Co3FeB4 in Cmc21 | OFR2 (remark: doubtful: it includes the strain energy of another functional's geometry) | ΔE_mix vs. Pnma FeB and Pnma CoB: 22.60 meV atom⁻¹
CoFeB2 in Pmc21 | OFR2 (remark: doubtful: it includes the strain energy of another functional's geometry) | ΔE_mix vs. Pnma FeB and Pnma CoB: 13.36 meV atom⁻¹